First-principles data

According to vdW-DF2, Cd substituting for Au (site 5 of 6) in LaAu10Ag2 in P-1 (1 in 20) has a mean density of states in a window of roughly ±0.4 eV centred on E_F of 0.322 states/eV per atom.
At the hybrid DFT (HSE06) level, Mg3RhAl3Si2 in P31m shows a mean density of states in a window of roughly ±0.4 eV centred on E_F of 0.292 states/eV per atom.